Simulation summary

rhombohedral GaInZnO4 (R3m), strontium on the gallium site by DD-RSH-CAM (remark: a lower state may be missing; a further charge may be stable; this method missed its lab check) -> lowest charge state that is stable -1 e
gas-phase reaction Nb(CH3O)5 → Nb(CH3O)3(HCHO) + CH3OH by optB88-vdW//PBE0-D3(BJ) (remark: the same calculation in ωB97M-V missed its lab check on main-group barriers) -> ΔH‡(298 K), single step 166.3 kJ mol⁻¹
Hf0.5Zr0.5O2:Al,Sc (antipolar Pbca, Al = 6.25% of cations, Sc = 6.25% of cations, compensating V_O = 3.12% of O sites), stress-free, Hf14Zr14Al2Sc2O62 SQS supercell, one configuration by HSE06 on r²SCAN+rVV10 geometries (remark: not checked against measurements; a more distorted form of the stress-free polar phase is lower) -> energy above the polar orthorhombic phase (Pca2_1) -6.7 meV per formula unit
SiCl on Si-terminated Mo5Si3(110) by rev-vdW-DF2 -> closest Si(ads)–Mo(surf) contact 2.41 angstrom, minimum Si-Si bond length between adsorbate and surface 2.65 angstrom, d_Si–Cl of the adsorbed species 2.06 angstrom
Si(100)(2×1)-H, one H atop each dimer atom, etch step (*Si)2(*SiH)SiH + H2O(g) → (*Si)2(*SiH)Si(OH) + H2(g) (H2O replacing H), 1.18 nm² supercell by HSE06-D3(BJ)//r²SCAN+rVV10 (remark: r2SCAN+rVV10 missed its lab check on barriers) -> E_a from the adsorbed state 1.67 eV, energy of the transition state relative to the isolated reactants 1.45 eV, activation energy of the reverse reaction, measured from the adsorbed products 2.00 eV, overall activation barrier including product desorption (maximum energy increase from any state to a subsequent one) 1.67 eV
hydroxylated monoclinic HfO2(-111), with 2.3 terminal OH and 2.3 bridging OH per nm², reaction (O)2Hf(NMe2)2* + H2O → (O)2Hf(NMe2)(OH)* + HNMe2 (co-reactant's ligand exchange; following O-H* + Hf(NMe2)4 → O-Hf(NMe2)3* + HNMe2 and then O-H* + O-Hf(NMe2)3* → (O)2Hf(NMe2)2* + HNMe2; the grafted Hf is bonded to four O of the surface), 1.31 nm² cell by ωB97M-V//r²SCAN+rVV10 (remark: not checked against measurements) -> precursor-state adsorption energy before reaction (negative = bound) -1.53 eV, energy change on going from the separated reactants to the separated products -0.48 eV, reaction energy ΔE, separated reactants → adsorbed products (before desorption) -1.78 eV, energy required to desorb the gaseous product 1.30 eV
gaseous RuO3F2, name: difluorotrioxoruthenium by ωB97X-D3(BJ) -> Hirshfeld atomic charge of Ru 1.04 e, lowest Hirshfeld (stockholder) charge at any one oxygen centre -0.16 e, max. Hirshfeld charge on one O atom -0.15 e, q_Hirshfeld per F atom -0.28 e
midpoint of the γ-line for 1/6[11-2] slip on (111) in a disordered fcc Ir0.25Rh0.75 solid solution, without solute segregation by PBEsol on r²SCAN geometries (remark: not checked against measurements) -> gamma-surface energy (GSFE) 574 mJ/m²
cubic BP (F-43m), slip by 1/6[11-2] on (111), glide set by DFT-r2SCAN -> magnitude of the slip vector 1.852 angstrom
gaseous Si(SiH3)2, name: bis(silyl)silicon by ωB97X-D3(BJ) -> charge of the central silicon atom in the Hirshfeld scheme 0.08 e, Hirshfeld charge on each silyl ligand -0.04 e
amorphous Si3N4, surface groups: 4.3 NH2/nm² + 4.3 NH/nm², acetylacetone (enol) adsorbed, 10 Pa gas pressure, 1.16 nm² cell by transition-state theory on HSE06-D3(BJ)//r²SCAN+rVV10 (remark: not checked against measurements; one patch of a glass that a learned potential made; the slab has a lower form) -> log10 θ_mol,eq (fractional, non-reactive) at 250 °C -6.8
neutral Tc atom interacting with a neutral Ag atom in vacuum, lowest electronic state found, unrestricted calculation by scalar-relativistic r²SCAN -> number of unpaired electrons (n_α − n_β) at r = 0.35 Å 4, number of unpaired electrons (n_α − n_β) at r = 0.4 Å 2, number of unpaired electrons (n_α − n_β) at r = 0.45 Å 4, number of unpaired electrons (n_α − n_β) at r = 0.5 Å 6, number of unpaired electrons (n_α − n_β) at r = 0.6 Å 2, number of unpaired electrons (n_α − n_β) at r = 0.7 Å 2
gas-phase dissociative electron attachment e⁻ + Pt(acac)2 → Pt(acac) + acac⁻, acac: acetylacetonato by PBE0-D3(BJ)//ωB97X-D3(BJ) (remark: not checked against measurements) -> thermodynamic threshold energy at 0 K 2.15 eV
hexagonal Ti (P63/mmc), hydrogen at an interstitial site, lowest-energy site, H coordinated by 6 Ti by DFT-r2SCAN -> shortest H-Ti interatomic distance 2.09 angstrom, distance from H to the nearest ideal Ti lattice site 2.05 angstrom
amorphous indium-gallium oxide (1:1 In:Ga), Ga atom (bonded to 4 O; 3.47 Å from the defect) at an O vacancy (charge +2; the missing O was bonded to 2 In and 1 Ga; nearest metals In at 2.2 Å, In at 2.2 Å, Ga at 2.3 Å, Ga at 3.5 Å and Ga at 3.5 Å) by HSE06 on r²SCAN geometries (remark: such values missed their lab check; a learned potential made the glass) -> ⁷¹Ga quadrupolar coupling constant C_Q 10.3 MHz
the product complex of the gas-phase reaction Hf(CH3O)3Cp + Si(OH)2(OSiH3)2 → Hf(OSi(OH)(OSiH3)2)(CH3O)2Cp + CH3OH, singlet; second reactant: a molecular model of a geminal silanol; surface modeled: silica by ωB97X-D3(BJ) -> entropy difference ΔS vs. free reactants (298 K, 1 bar) -258.0 J/(mol K), total Hirshfeld charge of the reactant 1 fragment 0.22 e